DFT results

Compound, Symmetry, Case, Theory, Remark, Formation energy [eV per atom]
Ni2SeS, P-6m2, "superlattice, 3/3 stacking", DFT-PBE, -, -0.24
InAlPBr, Pm, "superlattice, 2/2 stacking", revTPSS, doubtful: it includes the strain energy of another functional's geometry, -0.22
TiGaAl2Sb2As2, P-4m2, 2 + 2 superlattice, rVV10, -, -0.20
ZrHfCN, Pm, "superlattice, 2/2 stacking", DFT-PBEsol, -, -1.50
indium aluminum gallium antimonide (In2AlGaSb4), R3m, "superlattice, 1/1 stacking", PET-OMat-S (machine-learned potential), -, -0.11
TaAsP, P2/m, "superlattice, 1/1 stacking", DFT-r2SCAN, doubtful: it includes the strain energy of another functional's geometry, -0.61
WSiGe, Cmme, "superlattice, 2/2 stacking", r2SCAN+D3(BJ), -, -0.13
intermetallic Nb2Mo3W3, R-3m, "superlattice, 1/1 stacking", PET-OMat-S (machine-learned potential), -, -0.06
InBAl2Sb2As2, Pmm2, -, MACE-MPA-0 (machine-learned potential), -, 0.01
lead cadmium sulfide (Pb3CdS4), R-3m, -, PET-OMat-S (machine-learned potential), -, -0.53
NiPt2, Fm-3m, -, RPBE, doubtful: it includes the strain energy of another functional's geometry, 0.24
Mn6InGaC2, Fm-3m, 1 + 1 superlattice, DFT (LDA), -, -0.05